First-principles data

With hybrid DFT (HSE06), we obtain for AgBiI₆In₂ [R3] an enthalpy of formation of -0.5 eV atom⁻¹.
Calculations on AgCs₄Cu₃ [Pmm2] with DFT (r2SCAN) yield an enthalpy of formation of 0.3 eV atom⁻¹.
Calculations on Au₃TaZn₂ [P4/mmm] with r2SCAN+SOC yield an enthalpy of formation of -0.2 eV atom⁻¹.
With DFT (r2SCAN), we obtain for SnSi5C6 [P31m] an enthalpy of formation of -0.1 eV atom⁻¹.
With MS-B86bl, we obtain for SrYZn [P4/nmm] (remark: doubtful: it includes the strain energy of another functional's geometry) an enthalpy of formation of -0.1 eV atom⁻¹.
Calculations on AuBaPt₄ [P-6m2] with r2SCAN+D3(BJ)-ATM yield an enthalpy of formation of -0.6 eV atom⁻¹.
Calculations on InNTi₂ [P6₃/mmc] with PET-OMat-S (machine-learned potential) yield an enthalpy of formation of -1.1 eV atom⁻¹.
Calculations on LiTe₂Y [P-3m1] with SCAN+rVV10 yield an enthalpy of formation of -1.5 eV atom⁻¹.
Calculations on Ga₂Hf₂VZn₂Zr [C222] with DFT-PBEsol yield an enthalpy of formation of -0.3 eV atom⁻¹.
Calculations on CaSnTe₂ [P4/mmm] with revTPSS yield an enthalpy of formation of -1.0 eV atom⁻¹.
With rev-vdW-DF2, we obtain for AsFSe [P2₁/m] an enthalpy of formation of -0.9 eV atom⁻¹.
With r2SCAN+D3(BJ)-ATM, we obtain for AlLiMg₂O₄ [I-42m] (remark: doubtful: it includes the strain energy of another functional's geometry) an enthalpy of formation of -2.9 eV atom⁻¹.
Calculations on BiInO₄ [Cmcm] with MS-PBEl yield an enthalpy of formation of -0.9 eV atom⁻¹.
Calculations on AlGaPt₂Sr [I-4m2] with rev-vdW-DF2 yield an enthalpy of formation of -0.9 eV atom⁻¹.
With DFT-PBEsol, we obtain for NbMo2Pt [P42/mmc] an enthalpy of formation of -0.2 eV atom⁻¹.
With SOGGA, we obtain for TaPtAl [I4mm] an enthalpy of formation of -0.7 eV atom⁻¹.
With DFT (LDA), we obtain for Ag₂Ba₂S₄Sc₂SeTe [Amm2] (remark: doubtful: it includes the strain energy of another functional's geometry) an enthalpy of formation of -1.5 eV atom⁻¹.
Calculations on C₄HfTaV₂ [Cmmm] with r2SCAN+SOC yield an enthalpy of formation of -0.7 eV atom⁻¹.
Calculations on In₂OSc₆ [Fm-3m] with vdW-DF2 yield an enthalpy of formation of -0.9 eV atom⁻¹.
Calculations on AuCu₂Zn [Pmmm] with DFT-PBEsol yield an enthalpy of formation of -0.1 eV atom⁻¹.
Calculations on Au₂Sn [Cmc2₁] with DFT (r2SCAN) yield an enthalpy of formation of 0.0 eV atom⁻¹.
Calculations on AlAu₂Cu₉ [P-3m1] with r2SCAN+D4 yield an enthalpy of formation of -0.1 eV atom⁻¹.
With DFT-PBEsol, we obtain for AgBaGe₃ [I4mm] an enthalpy of formation of -0.4 eV atom⁻¹.
With optB86b-vdW, we obtain for Cu₃W₂Zn [P4/mmm] an enthalpy of formation of 0.2 eV atom⁻¹.